Computed values

With WC, we obtain for the (0 0 1) face of Rh2Ni3 in Immm, orthorhombic (19.2 Å thick film) (remark: doubtful: it includes the strain energy of another functional's geometry) a surface energy of 2.73 J/m2.
With OFR2, we obtain for a Pt atom occupying a Ni lattice site (next to 6 Au and 6 Ni) in Ni7Au2 in P-31m, trigonal (sublattice concentration 1/21) (remark: doubtful) a total spin magnetic moment of the cell of 12.5 μB.
With HSE06+D3(BJ), we obtain for neutral Te on the Se site (next to 6 Sb) in ScSbSeTe2 in C2/m, monoclinic (30-site supercell) an electronic DOS in a window of about ±0.4 eV centered on the Fermi energy of 0.133 states/eV per atom.
Calculations on the (1 0 0) face of BaLaAu4 in I-4m2, tetragonal (6.3 Å thick film) with r²SCAN (remark: doubtful) yield an electronic DOS in a window of about ±0.2 eV centered on the Fermi energy of 0.502 states/eV per atom.
Calculations on a sheet of Sc2CF2 in R-3m, rhombohedral (thickness 1 layer) with SevenNet-l3i5+D3(BJ) (machine-learned potential) yield an E_form of -2.39 eV/atom.
With r²SCAN, we obtain for Hf3Zr2CN4 in I4mm, tetragonal a volume per atom of 12.0 Å³ per atom.
With r²SCAN, we obtain for the (1 1 0) face of Zr2Ta2Rh in I4/mmm, tetragonal (9.4 Å thick film) an electronic DOS in a window of about ±0.2 eV centered on the Fermi energy of 0.815 states/eV per atom.
Calculations on the (0 1 0) face of Sr2Cu2HfSe5 in C2/m, monoclinic (8.0 Å thick film) with optPBE-vdW yield an E_vac − E_CBM of 3.46 eV.
With LDA, we obtain for Cl substituting for Te (site 3 of 6) in CdHg3Zn2Te6 in Pm (1 in 12) a calculated HOMO-LUMO gap of 0.000 eV.
Calculations on In substituting for Pt in fluorite-type PtSn2 in Fm-3m (1 in 8) with OFR2 (remark: doubtful: it includes the strain energy of another functional's geometry) yield an energy of substitution of 2.48 eV.
With LAK, we obtain for MgAu5Bi in P4/mmm an electronic DOS in a window of about ±0.4 eV centered on the Fermi energy of 0.347 states/eV per atom.
Calculations on a neutral Sb vacancy defect in ScAg2Sb in P4/mmm, tetragonal (32-site supercell) with rev-vdW-DF2 yield an electronic DOS in a window of about ±0.4 eV centered on the Fermi energy of 0.438 states/eV per atom.
With PET-MAD-S 1.6 (machine-learned potential), we obtain for the (1 1 0) face of Y2AuZn in Fm-3m, cubic (7.5 Å thick film) a surface energy of 1.10 J/m2.
Calculations on the (0 0 1) face of YIr4Ga6 in I-42m, tetragonal (9.2 Å thick film) with PBEsol yield an electronic DOS in a window of about ±0.2 eV centered on the Fermi energy of 0.524 states/eV per atom.
Calculations on a sheet of Ag2RuBr6 in R-3, rhombohedral (thickness 1 layer) with HSE06+D3(BJ) yield a net magnetic moment μ of 0.22 Bohr magnetons per atom.
Calculations on the (11-20) surface of La2LuScO6 in P-6m2 (7.5 Å film) with r²SCAN yield a surface energy of 1.05 J/m2.